Computed values

| crystal | case | theory | remark | total electron-impact ionization cross section Q_ion(50 eV) [Å²] | total electron-impact ionization cross section Q_ion(70 eV) [Å²] | total electron-impact ionization cross section Q_ion(100 eV) [Å²] | total electron-impact ionization cross section Q_ion(200 eV) [Å²] | total electron-impact ionization cross section Q_ion(500 eV) [Å²] | total electron-impact ionization cross section Q_ion(1000 eV) [Å²] |
|---|---|---|---|---|---|---|---|---|---|
| gaseous MnI(CO) | name: carbonyliodomanganese | binary-encounter-Bethe (BEB) theory on G0W0 levels//ωB97X-D3(BJ) | not checked against measurements | 11.9 | 12.3 | 11.9 | 9.61 | 5.82 | 3.59 |
| gaseous In(allyl)2 | name: bis(allyl)indium | binary-encounter-Bethe (BEB) theory on G0W0 levels//ωB97X-D3(BJ) | not checked against measurements | 21.0 | 21.8 | 21.0 | 16.5 | 9.73 | 5.92 |
| gaseous Cu(nacnac)(NCMe) | name: (acetonitrile)(N,N'-dimethyl-2,4-pentanediiminato)copper | binary-encounter-Bethe (BEB) theory on G0W0 levels//ωB97X-D3(BJ) | not checked against measurements | 31.5 | 33.9 | 33.7 | 28.0 | 17.3 | 10.7 |
| gaseous IrCp(CO) | name: carbonyl(cyclopentadienyl)iridium | binary-encounter-Bethe (BEB) theory on G0W0 levels//ωB97X-D3(BJ) | not checked against measurements; a ground state's spin is unsure | 21.3 | 22.3 | 21.7 | 17.3 | 10.3 | 6.24 |
| gaseous MgCp(NHtBu) | name: (tert-butylamido)(cyclopentadienyl)magnesium | binary-encounter-Bethe (BEB) theory on Hartree-Fock orbitals with an ωB97M-V threshold | not checked against measurements | 25.3 | 26.6 | 25.7 | 20.2 | 11.7 | 7.09 |
| gaseous ZrMeF | name: fluoro(methyl)zirconium | binary-encounter-Bethe (BEB) theory on G0W0 levels//ωB97X-D3(BJ) | not checked against measurements; a ground state's spin is unsure | 10.1 | 10.4 | 10.1 | 7.99 | 4.74 | 2.89 |
| gaseous Cu(nacnac)(PF3) | name: (N,N'-dimethyl-2,4-pentanediiminato)(trifluorophosphine)copper | binary-encounter-Bethe (BEB) theory on G0W0 levels//ωB97X-D3(BJ) | not checked against measurements | 29.5 | 32.3 | 32.6 | 27.7 | 17.4 | 10.9 |
| gaseous InH | name: indium monohydride | binary-encounter-Bethe (BEB) theory on G0W0 levels//ωB97X-D3(BJ) | not checked against measurements | 5.44 | 5.47 | 5.18 | 4.13 | 2.53 | 1.58 |
| gaseous Ru(NH2)2 | name: diamidoruthenium | binary-encounter-Bethe (BEB) theory on G0W0 levels//ωB97X-D3(BJ) | not checked against measurements; a ground state's spin is unsure | 13.1 | 13.6 | 13.2 | 10.6 | 6.28 | 3.82 |
| gaseous Ir(C2H4) | name: (ethylene)iridium | binary-encounter-Bethe (BEB) theory on G0W0 levels//ωB97X-D3(BJ) | not checked against measurements | 14.5 | 14.8 | 14.1 | 11.0 | 6.37 | 3.84 |